First-principles data

trigonal YOF, nitrogen on the oxygen site | HSE06 hybrid DFT (remark: a charge may not be stable; an unsure finite-size correction; the carriers may be the host's own; the host's gap may be too narrow; not checked against measurements) | transition level ε(4+/5+) measured from the VBM: 0.27 eV | transition level ε(4+/5+) measured down from the CBM: 6.37 eV
luzonite-type Ga₃AlAs₄, carbon on the arsenic site, ordered alloy | DD-RSH-CAM + a hydrogenic model with r2SCAN's band mass (remark: this method missed its lab check) | transition level ε(1-/0) measured from the VBM: 0.04 eV | transition level ε(1-/0) measured down from the CBM: 1.85 eV
ScAl₇N₈ [Cm], iridium on the aluminum site, ordered compound, not a random alloy, Wyckoff site 2a, 4 × N at d_avg = 1.91 Å | r2SCAN with HSE06 band edges (remark: spin-orbit coupling matters here, and is left out; less sure for a partly filled d or f shell; a charge may not be stable; an unsure finite-size correction; the carriers may be the host's own; the host's gap may be too narrow) | transition level ε(2+/3+) measured from the VBM: 0.18 eV | transition level ε(2+/3+) measured down from the CBM: 5.16 eV
cubic Y₂O₃ [Ia-3], oxygen-site vacancy next to zirconium on the yttrium site, most stable configuration of each charge state | HSE06 hybrid DFT (remark: the spin is unsure; not checked against measurements) | transition level ε(1-/0) measured from the VBM: 5.31 eV | linear pressure coefficient of ε(0/-1) − E_VBM: 22 meV/GPa | pressure derivative of the (0/-1) level depth below the conduction-band minimum: 6 meV/GPa
cubic GaAs, iron interstitial, net magnetization 4 μB (q = +2), 3 μB (q = +1), metastable geometry for q = +1 | HSE06 hybrid DFT | transition level ε(1+/2+) measured from the VBM: 0.35 eV | transition level ε(1+/2+) measured down from the CBM: 1.01 eV
α-Al2O3 [R-3c], Ge on Al's site next to a vacancy of O, net spin 0 μB at charge +3 and 1 μB at charge +2, in a metastable form at charge +2 | r2SCAN meta-GGA (remark: one charge is never the lowest (negative U); the pair isn't bound at some charges; this method missed its lab check) | transition level ε(2+/3+) measured from the VBM: 1.94 eV | transition level ε(2+/3+) measured down from the CBM: 5.21 eV
HfZrO₄ [P2₁], silver on the zirconium site, ordered alloy | DD-RSH-CAM (remark: less sure for a partly filled d or f shell) | transition level ε(1-/1+) measured from the VBM: 1.94 eV | transition level ε(1-/1+) measured down from the CBM: 4.78 eV | transition level ε(2-/1-) measured from the VBM: 2.07 eV | transition level ε(2-/1-) measured down from the CBM: 4.65 eV | transition level ε(3-/2-) measured from the VBM: 3.26 eV | transition level ε(3-/2-) measured down from the CBM: 3.46 eV
ZB InP, hydrogen interstitial next to silicon on the indium site, most stable configuration of each charge state | DD-r2SCAN (remark: the pair may not be bound) | transition level ε(0/2+) measured from the VBM: 0.73 eV | linear pressure coefficient of ε(+2/0) − E_VBM: -41 meV/GPa | pressure derivative of the (+2/0) level depth below the conduction-band minimum: 129 meV/GPa
GaAl₃P₄ [P-43m], nickel on the gallium site, ordered alloy | HSE06 hybrid DFT (remark: less sure for a partly filled d or f shell; this method missed its lab check) | transition level ε(1-/0) measured from the VBM: 0.67 eV | transition level ε(1-/0) measured down from the CBM: 1.63 eV
interstitial Ge in amorphous AlN, averaged over the lowest-energy site in each cell | r2SCAN meta-GGA (remark: not checked against measurements; a learned potential made the glass; a charge between them is left out, as it didn't stay on the guest) | transition level ε(2+/4+) measured from the VBM: 0.01 eV
zinc blende ZnS [F-43m], rhenium on the zinc site | HSE06 hybrid DFT (remark: spin-orbit coupling matters here, and is left out; less sure for a partly filled d or f shell; the host's gap may be too narrow) | transition level ε(1+/2+) measured from the VBM: 0.70 eV | transition level ε(1+/2+) measured down from the CBM: 2.68 eV | transition level ε(0/1+) measured from the VBM: 2.24 eV | transition level ε(0/1+) measured down from the CBM: 1.13 eV
InAl₃P₄ [P-43m], silicon on the phosphorus site, ordered alloy | DD-RSH-CAM (remark: this method missed its lab check) | transition level ε(0/1+) measured from the VBM: 0.31 eV | transition level ε(0/1+) measured down from the CBM: 2.24 eV | transition level ε(1-/0) measured from the VBM: 0.80 eV | transition level ε(1-/0) measured down from the CBM: 1.75 eV
4H-SiC, oxygen interstitial next to magnesium on the silicon site, most stable configuration of each charge state | HSE06 hybrid DFT (remark: not checked against measurements) | transition level ε(1-/0) measured from the VBM: 0.91 eV | linear pressure coefficient of ε(0/-1) − E_VBM: 5 meV/GPa | pressure derivative of the (0/-1) level depth below the conduction-band minimum: -3 meV/GPa
interstitial Ag in amorphous Zr₂Al₂O₇, averaged over the lowest-energy site in each cell | r2SCAN+rVV10 on r2SCAN geometries (remark: not checked against measurements; a learned potential made the glass) | transition level ε(1+/2+) measured from the VBM: 0.53 eV
zinc blende BP [F-43m], rhodium on the boron site | G0W0@r2SCAN + r2SCAN relaxation energies (remark: less sure for a partly filled d or f shell; a charge may not be stable; not converged with the cell's size; not checked against measurements) | transition level ε(1-/0) measured from the VBM: 1.87 eV
ferroelectric LiTaO₃ [R3c], gold on the lithium site | DD-RSH-CAM (remark: spin-orbit coupling matters here, and is left out; less sure for a partly filled d or f shell) | transition level ε(0/2+) measured from the VBM: 2.84 eV | transition level ε(0/2+) measured down from the CBM: 3.70 eV
diamond cubic Si [Fd-3m], substitutional tin dopant next to a substitutional selenium dopant, most stable configuration of each charge state | r2SCAN meta-GGA | transition level ε(1+/2+) measured from the VBM: 0.27 eV | linear pressure coefficient of ε(+2/+1) − E_VBM: -4 meV/GPa | pressure derivative of the (+2/+1) level depth below the conduction-band minimum: -14 meV/GPa
MgZn₃Se₄ [P-43m], germanium on the zinc site, ordered alloy | r2SCAN with HSE06 band edges (remark: the host's gap may be too narrow) | transition level ε(1+/2+) measured from the VBM: 1.05 eV | transition level ε(1+/2+) measured down from the CBM: 1.59 eV | transition level ε(0/1+) measured from the VBM: 1.35 eV | transition level ε(0/1+) measured down from the CBM: 1.29 eV
YAl₃N₄ [Cm], rhenium on the yttrium site, ordered alloy | HSE06 hybrid DFT (remark: spin-orbit coupling matters here, and is left out; less sure for a partly filled d or f shell; the host's gap may be too narrow) | transition level ε(2+/3+) measured from the VBM: 1.05 eV | transition level ε(2+/3+) measured down from the CBM: 2.68 eV | transition level ε(1+/2+) measured from the VBM: 1.88 eV | transition level ε(1+/2+) measured down from the CBM: 1.85 eV | transition level ε(0/1+) measured from the VBM: 2.77 eV | transition level ε(0/1+) measured down from the CBM: 0.96 eV
alpha-Ga₂O₃ [R-3c], platinum interstitial | G0W0@r2SCAN + r2SCAN relaxation energies (remark: a lower state may be missing; spin-orbit coupling matters here, and is left out; less sure for a partly filled d or f shell; the host's gap may be too narrow; not converged with the cell's size; not checked against measurements) | transition level ε(0/2+) measured from the VBM: 3.51 eV
Ge4SeS3 [P-1], Sn on S's site, an ordered alloy, on the 2i site with 3 Ge neighbours at a mean 2.43 Å | HSE06 hybrid DFT (remark: a charge may not be stable) | transition level ε(1-/0) measured from the VBM: 0.90 eV | transition level ε(1-/0) measured down from the CBM: 0.74 eV | transition level ε(2-/1-) measured from the VBM: 0.92 eV | transition level ε(2-/1-) measured down from the CBM: 0.72 eV
monoclinic HfO2 [P21/c], S on O's site next to S on O's site, in its lowest form at each charge | DD-r2SCAN (remark: not checked against measurements) | transition level ε(0/2+) measured from the VBM: 2.88 eV | linear pressure coefficient of ε(+2/0) − E_VBM: 0 meV/GPa | pressure derivative of the (+2/0) level depth below the conduction-band minimum: 8 meV/GPa
YAG (Y₃Al₅O₁₂) [Ia-3d], niobium on the aluminum site, 16a site, CN = 6 (O), d_avg = 1.92 Å | G0W0@r2SCAN + r2SCAN relaxation energies (remark: less sure for a partly filled d or f shell; the host's gap may be too narrow; not converged with the cell's size; not checked against measurements) | transition level ε(1+/2+) measured from the VBM: 4.21 eV
Ga7AlAs8 [F-43m], Sr on Ga's site, an ordered alloy, on the 24g site with 4 As neighbours at a mean 2.46 Å | r2SCAN with HSE06 band edges (remark: spin-orbit coupling matters here, and is left out; this method missed its lab check) | transition level ε(1-/0) measured from the VBM: 0.47 eV | transition level ε(1-/0) measured down from the CBM: 1.01 eV